{"formula": "SnSSe", "sg": "P3m1", "case": "Al substituting for Sn (next to 6 S), 1 in 8", "xc": "DFT-LDA", "energy of substitution [eV]": -0.99}
{"formula": "ordered PbZr₀.₅Ti₀.₅O₃", "sg": "P4mm, tetragonal", "case": "F_O (next to 1 Zr), 1 out of 18", "xc": "DFT (PBEsol)", "energy of substitution [eV]": 0.33}
{"formula": "ZnV2O6", "sg": "C2", "case": "Hf substituting for V, 1 in 8", "xc": "r2SCAN meta-GGA", "remark": "doubtful: it includes the strain energy of another functional's geometry", "energy of substitution [eV]": 0.13}
{"formula": "Cu₄OSe", "sg": "P4̄3m, cubic", "case": "Bi_Se, 1 out of 4", "xc": "r2SCAN+SOC", "energy of substitution [eV]": 2.94}
{"formula": "ordered In₀.₅Ga₀.₅S₀.₂₅Se₀.₇₅", "sg": "P3m1, trigonal", "case": "Br_S, 1 out of 4", "xc": "revPBE+D3", "remark": "doubtful: it includes the strain energy of another functional's geometry", "energy of substitution [eV]": 0.66}
{"formula": "Ni2B", "sg": "I4/mcm", "case": "Cu substituting for Ni, 1 in 16", "xc": "MACE-MPA-0 (machine-learned potential)", "energy of substitution [eV]": 0.59}
{"formula": "trirutile-type MgTa₂O₆", "case": "Ti_Ta, 1 out of 8", "xc": "r2SCAN meta-GGA", "remark": "doubtful: it includes the strain energy of another functional's geometry", "energy of substitution [eV]": 2.26}
{"formula": "Fe2CoMn2", "sg": "I4mm", "case": "Pd substituting for Mn (8-fold site), 1 in 10", "xc": "DFT (PBEsol)", "energy of substitution [eV]": 0.45}
{"formula": "ordered Ge₀.₅Si₀.₅C", "sg": "P4̄m2, tetragonal", "case": "Sb_Ge, 1 out of 8", "xc": "PET-OMat-S (machine-learned potential)", "energy of substitution [eV]": 2.05}
{"formula": "CeOs4P12", "sg": "Im-3", "case": "Si substituting for P, 1 in 24", "xc": "MACE-MPA-0 (machine-learned potential)", "energy of substitution [eV]": 0.64}
{"formula": "ZrO₂", "sg": "P4₂/nmc, tetragonal", "case": "Sc_Zr, 1 out of 8", "xc": "DFT (PBE)", "energy of substitution [eV]": 2.66}
{"formula": "Ti2SSe3", "sg": "P3m1", "case": "Ta substituting for Ti (next to 6 Se), 1 in 8", "xc": "PBE+D3(BJ)", "energy of substitution [eV]": 0.65}
{"formula": "ordered Ga₀.₂Al₀.₈As", "sg": "Cm, monoclinic", "case": "S_As (next to 3 Al and 1 Ga), 1 out of 15", "xc": "PET-MAD-S 1.6 (machine-learned potential)", "energy of substitution [eV]": -0.55}
{"formula": "MoSeTe", "sg": "P6̄m2, hexagonal", "case": "Bi_Se, 1 out of 8", "xc": "r2SCAN meta-GGA", "remark": "doubtful: it includes the strain energy of another functional's geometry", "energy of substitution [eV]": 2.08}
{"formula": "TiTaCN", "sg": "R3m", "case": "P substituting for C, 1 in 7", "xc": "SevenNet-0 (machine-learned potential)", "energy of substitution [eV]": 0.86}
{"formula": "ScIn₂GaO₆", "sg": "R3, rhombohedral", "case": "Si_Ga, 1 out of 4", "xc": "revPBE", "remark": "doubtful: it includes the strain energy of another functional's geometry", "energy of substitution [eV]": -0.63}
{"formula": "SrAl₂Si₂", "sg": "P3̄m1, trigonal", "case": "Ga_Si, 1 out of 12", "xc": "r2SCAN meta-GGA", "remark": "doubtful: it includes the strain energy of another functional's geometry", "energy of substitution [eV]": 0.45}
{"formula": "SnSi4C3Ge2", "sg": "Cm", "case": "Al substituting for Si (site 4 of 4), 1 in 12", "xc": "DFT (PBEsol)", "energy of substitution [eV]": 0.12}
{"formula": "NbSF₂", "sg": "P4/mmm, tetragonal", "case": "Ta_Nb, 1 out of 8", "xc": "DFT (PBEsol)", "energy of substitution [eV]": -0.01}
{"formula": "In₇As₄Sb₃", "sg": "P1, triclinic", "case": "Cd_In (site 2 of 4), 1 out of 14", "xc": "AM05", "remark": "doubtful: it includes the strain energy of another functional's geometry", "energy of substitution [eV]": 0.75}
{"formula": "Al4Se3S", "sg": "P3m1", "case": "Cd substituting for Al (site 2 of 4), under +3% of biaxial strain in the (0001) plane, 1 in 16", "xc": "MACE-MPA-0+D3(BJ) (machine-learned potential)", "energy of substitution [eV]": 0.93}
{"formula": "ordered Li₃Cd₀.₅Zn₀.₅", "sg": "R3̄m, rhombohedral", "case": "Au_Li (next to 1 Cd, 10 Li and 3 Zn), 1 out of 24", "xc": "LAK", "remark": "doubtful: it includes the strain energy of another functional's geometry", "energy of substitution [eV]": -1.08}
{"formula": "K₃NbO₈", "sg": "I4̄2m, tetragonal", "case": "N_O (3-fold site), 1 out of 16", "xc": "MACE-MPA-0 (machine-learned potential)", "energy of substitution [eV]": 2.54}
{"formula": "TaRu3", "sg": "Pm-3m", "case": "Fe substituting for Ru, 1 in 24", "xc": "DFT (PBEsol)", "remark": "doubtful: it includes the strain energy of another functional's geometry", "energy of substitution [eV]": 0.23}
{"formula": "Li9Al4", "sg": "P-1", "case": "Zn substituting for Al (site 2 of 2), 1 in 8", "xc": "DFT (PBE)", "energy of substitution [eV]": 0.12}
{"formula": "fcc La", "sg": "Fm-3m", "case": "Cd substituting for La, 1 in 27", "xc": "PET-OMAD-S (machine-learned potential)", "energy of substitution [eV]": -1.18}
{"formula": "ordered Sn₀.₄Si₀.₆C", "sg": "P3m1, trigonal", "case": "B_C (site 5 of 5), 1 out of 15", "xc": "AM05", "remark": "doubtful: it includes the strain energy of another functional's geometry", "energy of substitution [eV]": 1.18}
{"formula": "cristobalite-like BPO₄", "case": "vanadium replacing phosphorus, 1 out of 5", "xc": "DFT (PBEsol)", "energy of substitution [eV]": 0.22}
{"formula": "ordered TiW₀.₅Mo₀.₅Si₂", "sg": "Pmm2, orthorhombic", "case": "Sc_Ti (next to 4 Mo, 6 Si and 2 Ti), 1 out of 8", "xc": "r2SCAN meta-GGA", "remark": "doubtful: it includes the strain energy of another functional's geometry", "energy of substitution [eV]": 0.57}
{"formula": "Hg2SeTe", "sg": "P3m1", "case": "Zn substituting for Hg (next to 1 Se and 3 Te), 1 in 18", "xc": "DFT-LDA", "remark": "doubtful: it includes the strain energy of another functional's geometry", "energy of substitution [eV]": -0.72}
{"formula": "fcc CrH₂", "case": "Sn_Cr, 1 out of 8", "xc": "AM05", "remark": "not the ground state; doubtful: it includes the strain energy of another functional's geometry", "energy of substitution [eV]": 3.66}
{"formula": "chalcopyrite MgSnAs₂", "case": "Al_Sn, 1 out of 8", "xc": "MACE-MPA-0 (machine-learned potential)", "energy of substitution [eV]": -0.66}